Simulation summary

Task: estimate the scalar-relativistic MP2 result for a single gas-phase pair of neutral Cl and Cr atoms (lowest potential curve found, separated-atom asymptote set to zero) (remark: not checked against measurements).
Answer: interaction potential at an internuclear distance of 1.1 Å 43.25 eV, interaction potential at an internuclear distance of 1.2 Å 27.92 eV, interaction potential at an internuclear distance of 1.3 Å 17.20 eV, interaction potential at an internuclear distance of 1.4 Å 10.17 eV, interaction potential at an internuclear distance of 1.5 Å 5.148 eV and interaction potential at an internuclear distance of 1.6 Å 1.707 eV

Q: What does r2SCAN+rVV10 give for the etch step (*N)2(*NH)Si(NH2) + HF(g) + NH3(g) → (*N)2(*NH)SiF + NH3(g) + NH3(g) (HF replacing NH2, with NH3 as the proton's relay) on amorphous Si3N4 slab bearing 4.3 NH2 and 4.3 NH per square nanometer of surface (Si site with initial Si-N bond lengths of 1.71, 1.71, 1.81 and 1.85 Å, cleavage of the 1.71 Å bond, 1.16 nm² surface cell) (remark: its edge-sharing tetrahedra may be unusually reactive; one patch of a glass that a learned potential made; one site of one small amorphous model; the surface is metastable, as it has a lower form)?
A: The calculated HOMO–LUMO gap of the thin slab after the step (including surface states, any gaseous product removed) is 3.88 eV.

Task: estimate the HSE06 on r2SCAN geometries result for a Ga atom (bonded to 4 O at 1.83 to 1.90 Å) (the higher in coupling of 2 such) in amorphous mixed oxide of indium, gallium and zinc in the atomic proportions 1:1:2 (defect-free quenched configuration #5) (remark: such values missed their lab check; a learned potential made the glass; the sign means little, as η is near 1).
Answer: ⁷¹Ga QCC (C_Q) 11.3 MHz

Q: What does PBE0-D3(BJ)//ωB97X-D3(BJ) give for electron-impact cracking of WF2(NH2) gas to WF(NH2)⁺ + F + 2e⁻ (remark: not checked against measurements; a ground state's spin is unsure)?
A: The thermochemical threshold E_th(0 K) is 13.00 eV.

Q: What does PBEsol give for a P–vacancy defect pair (P_N–V_N) in alpha-GaN (ground-state configuration along the migration path) (remark: a rival form or path lies close; not checked against measurements)?
A: The relaxation volume in charge state +1 with the Fermi level at the valence band maximum is 12.4 Å^3 and the relaxation volume at charge +1, Fermi level at the bottom of the conduction band is 18.0 Å^3.

Q: What does scalar-relativistic r2SCAN give for a single gas-phase pair of neutral Sc and Hf atoms (most stable electronic state found)?
A: The energy gap between the two lowest electronic configurations found at 1.5 Å is 0.06 eV, the energy gap between the two lowest electronic configurations found at 1.6 Å is 0.34 eV, the energy gap between the two lowest electronic configurations found at 1.8 Å is 0.02 eV, the energy gap between the two lowest electronic configurations found at 2 Å is 0.30 eV and the energy gap between the two lowest electronic configurations found at 2.2 Å is 0.10 eV.

Task: estimate the transition-state theory on optB88-vdW//r2SCAN+rVV10 result for the reaction [CH3O3S]* + MoCl5 → Cl* + [CH3O3S]MoCl4* at a full inhibitor layer of methanesulfonic acid (bound by MeSO3H → CH3SO3* + ½ H2; 6.1 per nm²) on bare W(110) (1.48 nm² cell, gas at 10 Pa) (remark: not checked against measurements; each molecule is taken to wait as the bound ion; from a constrained structure, not a true saddle; the adsorbed precursor is ionized, so this holds only at about one per cell; the final products' energy is unknown; with estimated vibrations).
Answer: log10 of the net turnover frequency in s⁻¹ at 250 °C, neglecting competing reactions -32.9, log10 of the net turnover frequency in s⁻¹ at 400 °C, neglecting competing reactions -23.3 and log10 of the net turnover frequency in s⁻¹ at 550 °C, neglecting competing reactions -19.0

Task: estimate the rev-vdW-DF2//r2SCAN+rVV10 result for the reaction BH3(g) → BH2* + H* (dissociative adsorption) at the two atoms of one dimer (bare Ge and bare Ge) on biaxially strained (+1.5%) clean Ge(001)-(2×1) (in-plane supercell area 2.64 nm²) (remark: r2SCAN+rVV10 missed its lab check on barriers).
Answer: barrier height referenced to the adsorbed state 0.18 eV and TS energy vs. separated reactants -1.02 eV

Task: estimate the DD-PBE0 on HSE06 geometries result for N at an interstitial site (N_i) in wurtzite ZnO (space group P63mc) (charge +2, spin 1/2, about Cs symmetry, nucleus: Zn with 3 O at 1.92 to 1.93 Å, 2.92 Å from the atom with the most spin, mean of 2 alike) (remark: this charge is never the stable one).
Answer: quadrupole coupling constant of ⁶⁷Zn 42.4 MHz and atomic spin population (Voronoi partitioning) 0.005 electrons

Task: estimate the a mean-field microkinetic model on r2SCAN+rVV10//rev-vdW-DF2 (worse than guessing on published processes) result for a thermal ALD recipe for Rh on Rh(111) that doses ethylcyclopentadienylrhodium dicarbonyl, NH3 and H2 in that order (doses: 10 Pa for 2 s then 100 Pa for 10 s then 100 Pa for 10 s, with 5 s purges) (remark: this model missed its lab check; the model has no sink for the precursor's carbon, so any that stays limits growth; the slab's lower magnetic state isn't used; the window has gaps).
Answer: lower limit of the ALD temperature window (scanned from 50 to 400 °C) 150 °C

Q: What does r2SCAN give for Si3Ge (space group P-4m2) in which Al replaces 1.56% of the Ge atoms (1.9×10²⁰ cm⁻³) (ordered alloy, periodically repeated neutral dopants, lattice constants fixed at the undoped r2SCAN values) (remark: not checked against measurements)?
A: The average linear lattice expansion if the cell were free to relax is 0.020 %, the lattice strain parallel to c on releasing the cell constraint is 0.037 %, the in-plane lattice strain (⊥ c) on relaxing the cell is 0.011 %, the linear lattice strain per unit dopant concentration is 1.05 Å^3 and the calculated shift in band-gap energy when only the dopants' lattice strain is included is 0.000 eV.

Q: What does r2SCAN+rVV10 give for a free-standing (111) film of 5 cation layers cut from cubic P-43m HfO2 (at -4.5% biaxial strain, bare, held to its symmetry) (remark: not checked against measurements; keeps its phase only while its symmetry is held)?
A: The ⟨M–O⟩ bond length of 3-coordinated O at the positive polar (P⁺) termination is 2.14 angstrom, the mean Bader charge of 3-coordinate oxygen at the positively polarised face is -1.33 e, the ⟨M–O⟩ bond length of 4-coordinated O at the positive polar (P⁺) termination is 2.16 angstrom and the mean Bader charge of 4-coordinate oxygen at the positively polarised face is -1.34 e.